Simulation summary

compound & space group & case & experimental value & functional & remark & result \\
\hline
Fe3Co & R-3m, #166 & - & - & MACE-MPA-0 (machine-learned potential) & - & mean atomic volume 11.8 A^3/atom \\
HfZrSnSiO8 & Pmmm, #47 & - & - & AM05 & - & electron band mass 0.49 m0 \\
SiO2 & P6222 & -2.25% uniaxial strain along [0001] & - & BKS (force field) & - & E_strain 2.168 meV per atom; axial stress under uniaxial loading (tensile positive) -2.163 GPa \\
TiZrGe & Cmcm, #63 & - & - & MACE-MPA-0 (machine-learned potential) & - & bulk modulus B0 117 GPa \\
Al2NP & P3m1, #156 & uniaxially strained by +1.2% along [1-100] & - & PW91 & - & mean atomic volume 15.6 A^3/atom \\
H4MgZnO4 & C2/m, #12 & uniaxially strained by +0.75% along [010] & - & PBE+D3(BJ) & - & E_strain 0.199 meV per atom; axial stress under uniaxial loading (tensile positive) 0.980 GPa \\
K3Cl2Br & P-6m2, #187 & - & - & PBE & without LO-TO splitting & ω_max(Γ) 181 cm^-1 \\
CaMgCd2Cl8 & P2/m & - & - & optB88-vdW & - & electron band mass 0.45 m0 \\
Co5PdNi & Cm & +1% biaxial strain in the (001) plane & - & PBE & - & magnetic moment per atom 1.35 μB per atom \\
BaFe2TiO6 & R3 & - & - & rigid-ion Morse (force field) & - & mean atomic volume 11.9 A^3/atom \\
La2Au4GaSb & R-3m, #166 & +2.4% (10-10) biaxial strain & - & PBEsol & - & lattice constant a 4.935 Å; lattice constant c 24.83 Å; mass density 11.63 g/cc; average distance from each atom to its closest neighbor 2.885 Å; distance from lanthanum to the closest atom in its first coordination shell 2.965 Å; d_max from La to its first coordination shell 3.625 Å \\
PtPdNi2Ge4 & Pm, #6 & uniaxially strained by -1% along [001] & - & MACE-MPA-0 (machine-learned potential) & - & E_strain 0.414 meV per atom; axial stress under uniaxial loading (tensile positive) -0.868 GPa \\
SrPbTi2O6 & Pmm2, #25 & - & - & PBEsol & doubtful & hole conductivity effective mass (directional harmonic mean) 1.429 m0 \\
calcium phosphide & P-3m1, #164 & uniaxially strained by +1% along [11-20] & - & PBEsol & - & total (electronic + ionic) dielectric constant 17.0 \\
BaSrTiRuO6 & P4mm, #99 & - & - & PBE & doubtful & magnetic moment per atom 0.03 μB per atom \\
nitinol & P4/mmm, #123 & - & TiNi (CsCl type, Pm-3m): formation enthalpy -15.9 kcal/mol (298 K) & PBEsol & - & enthalpy of formation -0.37 eV per atom \\
MgLu2O4 & I4/mmm, #139 & at 1.5 gigapascals & - & LDA & - & calculated lowest direct bandgap 3.519 eV \\
Hf2NbCN2 & Immm, #71 & - & - & PBEsol & - & mean atomic volume 11.3 A^3/atom \\
PbGe9 & Imm2, #44 & - & - & GFN1-xTB (tight binding) & - & lowest q = 0 optical phonon frequency ν_opt (minus sign if imaginary) 30.14 cm^-1 \\
In2TeSe & R3m, #160 & - & - & rVV10 & - & bulk modulus B0 26 GPa \\
VMoN2 & P-6m2, #187 & -1% (0001) biaxial strain & - & PBE & - & density of electronic states g(E) within roughly 0.2 eV on either side of the Fermi level 0.529 states/eV per atom; E_strain 4.182 meV per atom; half-trace of the in-plane stress tensor (compression negative) -6.934 GPa \\
Cu3Ag3Sn2 & P4mm, #99 & at 5 gigapascals & - & PBE & - & mean atomic volume 16.5 A^3/atom \\
cubic Laves phase YPt2 & - & - & - & r2SCAN & - & density of electronic states g(E) within roughly 0.2 eV on either side of the Fermi level 0.518 states/eV per atom; polycrystalline shear modulus in the Voigt-Reuss-Hill approximation 76.73 GPa; Young's modulus (Voigt–Reuss–Hill average) 200.5 GPa; elastic stiffness constant C11 250.4 GPa; elastic stiffness constant C12 133.9 GPa; elastic stiffness constant C44 92.31 GPa \\
In2Ga2AlP5 & R3m, #160 & -2.4% (0001) biaxial strain & - & PBEsol & - & hole conductivity effective mass (directional harmonic mean) 0.260 m0; E_strain 13.77 meV per atom; half-trace of the in-plane stress tensor (compression negative) -4.197 GPa \\